Calculated properties

cubic Fr2LiPuI6 (Fm-3m) by r2SCAN+rVV10 -> absolute value of the spin moment μS at the Pu site (SOC included) 4.73 μ_B
hexagonal BaYZn3GaO7 (P63mc) by r2SCAN shifted to the HSE06 gap -> long-wavelength refractive index 1.87, ε_inf 3.49, refractive index at a wavelength of 589 nm 1.90, optical anisotropy Δn in the long-wavelength limit 0.004, birefringence at a wavelength of 589 nm 0.004, Abbe number 34